Calculations on the gas-phase reaction IrF5 → IrF4 + F with RPBE//PBE0-D3(BJ) (remark: not checked against measurements) yield a reaction enthalpy at 298 K of 195.8 kJ/mol.
Calculations on a substitutional carbon impurity at the oxygen site (C_{O}) in beta-gallium oxide (space group C2/m, no. 12) (charge +1, spin 1/2, on the O site with 3 Ga at a mean 1.87 Å, about Cs symmetry, nucleus: O with 3 Ga at 1.84 to 1.96 Å, 3.2 Å from the atom with the most spin, mean of 2 alike) with DD-PBE0 on HSE06 geometries (remark: this charge is never the stable one) yield an isotropic ¹⁷O hyperfine coupling a of -5.06 MHz, an axial ¹⁷O hyperfine coupling b (A∥ = a + 2b) of -4.65 MHz, a quadrupole coupling eQVzz/h of ¹⁷O of 5.34 MHz and a net spin on the atom (in its Voronoi cell) of 0.025 electrons.
With RPBE ΔSCF on r2SCAN+rVV10 geometries, we obtain for a C atom (bonded to 2 H and 2 C; one of 2 alike) of gaseous di-sec-butylamine (HNsBu2) (isolated molecule) a core-level C 1s binding energy (from the vacuum level, calibrated to one measured line) of 290.16 eV and a core-level C 1s binding-energy shift (relative to C bonded to 4 H in gaseous CH4) of -0.68 eV.
Calculations on the reaction Al(CH3)2ClF* → Al(CH3)2F* + Cl* on Al3Ta(110) with non-spin-polarized r2SCAN+rVV10//rev-vdW-DF2 in VASP (remark: the same calculation in rev-vdW-DF2 missed its lab check; these minima needn't be the lowest) yield a forward barrier from the local minimum just before the transition state of 0.727 eV and a reverse barrier from the local minimum just after the transition state of 0.108 eV.
With ωB97M-V//ωB97X-D3(BJ), we obtain for the formation of the ReO2(OH)⁺/O⁻ ion pair in electron collisions with free ReO3(OH) molecules (remark: not checked against measurements) a thermochemical threshold energy at 0 K of 13.74 eV.
With optB86b-vdW, we obtain for antiparallel bilayer PtS2 sliding from AbC AcB to AbC BaC stacking (under a vertical pressure of 2 GPa, sites lettered from the bottom, anions in capitals) (remark: the same calculation in r2SCAN+rVV10 missed its lab check; sensitive to the choice of valence shells) a width of a shear domain wall (Frenkel-Kontorova model) of 2.30 nm.
Calculations on the gas-phase dissociative electron attachment e⁻ + WSF → WS⁻ + F with r2SCAN-D4//ωB97X-D3(BJ) (remark: not checked against measurements; includes a large, rough spin-orbit shift; a ground state's spin is unsure) yield a thermochemical threshold energy at 0 K of 4.75 eV.
Calculations on the gas-phase dissociative electron attachment e⁻ + nacnac → CH3NC(CH3)CHC(CH3)N + CH3⁻ (parent molecule: the neutral radical of the N,N'-dimethyl-2,4-pentanediiminato ligand) with B2GP-PLYP-D3(BJ)//ωB97X-D3(BJ) (remark: not checked against measurements; spin-contaminated) yield a thermochemical threshold energy at 0 K of 2.99 eV.
Calculations on a Zn atom (bonded to 4 O at 1.93 to 2.00 Å) in amorphous In-Ga-Zn oxide (In:Ga:Zn = 4:2:3) (defect-free, quenched sample 2) with r²SCAN (remark: such values missed their lab check; a learned potential made the glass) yield a quadrupole coupling C_Q of ⁶⁷Zn of 16.0 MHz and a field-gradient asymmetry η of 0.78.
Calculations on the reaction Hf(hfac)3* + F* + Hhfac(g) → Hf(hfac)4* + HF(g) at a top Hf atom (originally bonded to 5 F and 1 O) on am-HfO2 with 6.7 F per nm² of surface (1.19 nm² cell) with HSE06-D3(BJ)//r2SCAN+rVV10 (remark: not checked against measurements; a state may be metastable; crowded by its periodic images; one patch of a glass that a learned potential made; the surface is metastable, as it has a lower form) yield a reaction energy of the ligand's uptake of 1.61 eV.
With optB88-vdW//rev-vdW-DF2, we obtain for CH3/HfSi(210) (Si termination, lattice parameters b < c < a) (remark: the same calculation in rev-vdW-DF2 missed its lab check on binding energies) a harmonic free energy of adsorption at 10 Pa (200 °C) of -0.61 eV, a harmonic free energy of adsorption at 10 Pa (300 °C) of -0.36 eV and a harmonic free energy of adsorption at 10 Pa (400 °C) of -0.12 eV.
With r²SCAN, we obtain for wurtzite AlN with Gd on 16.7% of the cation sites ((0001) film at +3% biaxial strain, one quasi-random Al40Gd8N48 cell, lowest unconstrained path found for polarization reversal in 48 formula units) (remark: not checked against measurements) a switching barrier of 50.8 meV per formula unit.
Calculations on O3* → O2* + O* on Ir(111) precovered with 5.8 O/nm² (1.03 nm² cell) with harmonic transition-state theory on r2SCAN+rVV10//rev-vdW-DF2 (remark: the same calculation in rev-vdW-DF2 missed its lab check on clean surfaces' barriers; an adsorbed state may be short-lived; it may split as it lands; no saddle was found on the path) yield a log10 of the forward rate constant in s⁻¹ (200 °C) of 12.9, a log10 of the forward rate constant in s⁻¹ (300 °C) of 13.0 and a log10 of the forward rate constant in s⁻¹ (400 °C) of 13.1.
Calculations on the product-side complex on the gas-phase ligand-exchange pathway from Nb(CH3)3Cl2 + AlH3 to NbH(CH3)2Cl2 + AlH2(CH3) (singlet) with ωB97X-D3(BJ) yield a Al-C distance (bond that the reaction forms) of 1.95 Å and a Al-C Mayer bond order (bond that the reaction forms) of 1.11.
Calculations on TiO (space group P-62m) with optB88-vdW//rev-vdW-DF2 (remark: not checked against measurements) yield a harmonic free energy of formation at 200 °C (from solid Ti and O2 gas at 1 bar) of -2.556 eV/atom, a harmonic free energy of formation at 300 °C (from solid Ti and O2 gas at 1 bar) of -2.503 eV/atom and a harmonic free energy of formation at 400 °C (from solid Ti and O2 gas at 1 bar) of -2.451 eV/atom.
Calculations on an O atom (bonded to 1 In, 1 Ga and 1 Zn; 3.02 Å from the defect) at an O vacancy holding two H (charge +2; as one H on metal and a hydroxyl; the missing O was bonded to 2 Ga and 1 Zn; nearest metals Ga at 2.0 Å, Zn at 2.1 Å, Ga at 2.5 Å, Ga at 3.1 Å and In at 3.4 Å) in amorphous InGaZnO4 with LAK on r2SCAN geometries (remark: such values missed their lab check; a learned potential made the glass) yield a quadrupole coupling C_Q of ¹⁷O of 3.57 MHz.
Calculations on the reaction [C5HF6O2]* + HfCp(NMe2)3 → NMe2* + [C5HF6O2]Hf(C5H5)(NMe2)2* (HfCp(NMe2)3 = (cyclopentadienyl)tris(dimethylamido)hafnium) at a full inhibitor layer of hexafluoroacetylacetone (enol) (bound by Hhfac → C5HO2F6* + ½ H2; 2.5 per nm²) on bare Ru(0001) (1.57 nm² cell, gas at 10 Pa) with transition-state theory on optB88-vdW//r2SCAN+rVV10 (remark: not checked against measurements; from a constrained structure, not a true saddle; with estimated vibrations) yield a log10 of the rate constant of the reaction from the adsorbed state in s⁻¹ (250 °C) of -28.2.
Calculations on a surface Al atom (bonded to 4 O, and to F of the adsorbate; 1.1 Å below the adsorbate-free surface's top heavy atom) beside reacted HF (split into F (on Al) and H (on O)) on Al2O3 (amorphous, 7.2 surface OH per nm²) (coverage 0.90 per nm²) with PBEsol ΔSCF on r2SCAN+rVV10 geometries (remark: its lab check passed, but had no case like this; one small patch, and a learned potential made the glass; the surface is metastable, as it has a lower form; other products may be lower) yield a core-level Al 2p3/2 binding-energy shift (relative to the substrate's own line) of 0.77 eV.
Calculations on the gas-phase reaction e + CaF → F⁺ + Ca + 2e with PBE0-D3(BJ)//ωB97X-D3(BJ) (remark: not checked against measurements) yield a thermochemical threshold energy at 0 K of 22.95 eV.
Calculations on the second intermediate in the aqueous cleavage of the Si-O bond of Si(OH)2F-OSiH3 (a cluster model of SiO2) by acid hydrolysis with H3O⁺ (3 further explicit waters, etchant at 1 mol/L, associative path; at this point: adduct) with B3LYP-D4/C-PCM yield a Si-O distance (bond to the leaving group) of 1.898 Å.
Calculations on a substitutional phosphorus impurity at the selenium site (P_{Se}) in cristobalite-like germanium diselenide (space group I-42d, no. 122) with r2SCAN+rVV10 yield a distance from the P atom to its nearest neighbour, Ge (charge +1) of 2.29 Å, a displacement of the P atom from the lattice site (charge +1) of 0.91 Å, a distance from the P atom to its nearest neighbour, Ge (charge 0) of 2.32 Å, a displacement of the P atom from the lattice site (charge 0) of 0.22 Å, a distance from the P atom to its nearest neighbour, Ge (charge -1) of 2.25 Å and a displacement of the P atom from the lattice site (charge -1) of 0.08 Å.
Calculations on a free-standing (110) nanofilm (thickness 0.23 nm) of Ta (tantalum) (space group Im-3m, no. 229) (1 atomic layer) with PBEsol on rescaled r2SCAN geometries (remark: not checked against measurements) yield an excess energy over the bulk crystal (0 K) of 3.084 eV/atom and an excess energy per nominal surface area (0 K) of 3.24 J/m².
With PBEsol, we obtain for interstitial N at the (011) twin boundary in MnP-type NiSi (one solute atom per 0.66 nm²) (remark: not checked against measurements) a segregation energy from an interstitial site in bulk NiSi (negative if bound) (most stable site) of -0.27 eV.
With r2SCAN+rVV10, we obtain for the reaction MoO2Cl2 → MoO2Cl2* (between the inhibitors) at a full inhibitor layer of acetylacetone (enol) (bound by Hacac → C5H7O2* + ½ H2; 2.7 per nm²) on W(110) (clean surface) (1.48 nm² cell) (remark: not checked against measurements; the top may be a constrained point on the way into the layer) a transition-state energy (relative to the separated reactants) of -0.27 eV and an activation barrier (from the adsorbed state) of 0.37 eV.
With CCSD(T)//ωB97X-D3(BJ), we obtain for gaseous BH3(thf) (name: trihydrido(tetrahydrofuran)boron) (remark: not checked against measurements) a vertical ionization energy of 10.39 eV and an adiabatic ionization energy of 8.69 eV.
With r2SCAN with HSE06 band edges, we obtain for a substitutional molybdenum impurity at the aluminum site (Mo_{Al}) in w-aluminum nitride (in the growth that favours it most, with chemical potentials relative to the elements of 0 eV for Mo and -2.17 eV for Al) (remark: an unsure finite-size correction; not checked against measurements) a formation energy with Fermi level at valence band top (charge +3) of -3.38 eV and a formation energy with Fermi level at valence band top (charge -3) of 19.67 eV.
With ωB97M-V/SMD//B3LYP-D4, we obtain for the first intermediate in the aqueous cleavage of the Si-N bond of SiF3-NHSiH3 (a cluster model of silicon nitride) by F⁻ (3 further explicit waters, etchant at 1 mol/L, associative path; at this point: adduct) a Si-N Wiberg bond order (bond to the leaving group) of 0.75, an intrinsic atomic orbital charge on the central Si of 2.00 e and an intrinsic atomic orbital charge on the leaving N of -1.19 e.
Calculations on the decomposition of adsorbed HI to H and I adatoms on Si-terminated tetragonal-phase MoSi2(112) already carrying 14.5 O adatoms per square nanometer (1.24 nm² cell) with optB88-vdW//rev-vdW-DF2 (remark: the same calculation in rev-vdW-DF2 missed its lab check on clean surfaces' barriers; the surface itself rearranges; the layer has a lower arrangement that the search missed; may include a further rebuilding of the surface) yield an activation barrier from the adsorbed reactant of 0.17 eV.
Calculations on a vacancy of C next to a vacancy of Si in 3C-SiC (space group F-43m) (3C polytype, charge -1, spin 1/2, about Cs symmetry, nucleus: Si with 4 C at 1.88 to 1.89 Å, 4.63 Å from the atom with the most spin, mean of 2 alike) with HSE06 (remark: the isotropic part lacks core polarization) yield a principal ²⁹Si hyperfine value (smallest in size) of -4.44 MHz, a principal ²⁹Si hyperfine value (middle in size) of -4.66 MHz and a principal ²⁹Si hyperfine value (largest in size) of -7.91 MHz.
Calculations on an O atom (neighbours Zn at 1.90 Å (which has 4 O), In at 2.04 Å (6 O), Zn at 2.12 Å (4 O), In at 2.24 Å (6 O)) in amorphous In-Ga-Zn oxide (In:Ga:Zn = 5:1:6) (defect-free, quenched sample 4, 1 eV broadening, energy scale calibrated to ZnO's measured peak) with r2SCAN with a full core hole (remark: not checked against measurements; a learned potential made the glass) yield a peak cross-section of the O K-edge absorption (1st of 2 peaks) of 0.97 Mb and a peak cross-section of the O K-edge absorption (2nd of 2 peaks) of 0.80 Mb.
Calculations on a substitutional nitrogen impurity at the oxygen site (N_{O}) in cubic yttrium oxide (space group Ia-3, no. 206) (charge +2, spin 1/2, about C1 symmetry, nucleus: Y with 6 O at 2.16 to 2.56 Å, 3.43 Å from the atom with the most spin, mean of 2 alike) with r2SCAN on HSE06 geometries (remark: the isotropic part lacks core polarization) yield an isotropic ⁸⁹Y hyperfine coupling a of -5.40 MHz and an axial ⁸⁹Y hyperfine coupling b (A∥ = a + 2b) of -0.90 MHz.
Calculations on polar orthorhombic ZrO2 (space group Pca2_1) with 3.12% of the cations replaced by Ta and 1.56% of the anions replaced by N (stress-free, one quasi-random Zr31TaO63N cell) with r²SCAN (remark: not checked against measurements) yield a lattice constant a of 5.284 Å, a lattice constant b of 5.066 Å and a lattice constant c of 5.095 Å.